| Formula | Space group | System | Functional | Calculated E_gap [eV] |
|---|---|---|---|---|
| KBe4As3 | P4/mmm | - | DFT-PBEsol | 0.3 |
| SiGeO4 | I-4 | - | SCAN0 | 7.9 |
| CdNiLa | P-62m | - | DFT (r2SCAN) | 0.0 |
| C2HgN2Se2 | C2/m | - | B1WC | 2.9 |
| X2-scandium oxyorthosilicate | - | (001)-plane biaxial strain: +1.5% | hybrid DFT (HSE06) | 6.3 |
| ReWNb2S8 | Amm2 | - | rev-vdW-DF2 | 0.0 |
| GaSiSbN4 | R3 | - | MS2 | 1.6 |
| CuInI4 | C2/m | at 8 GPa | DFT (LDA) | 0.0 |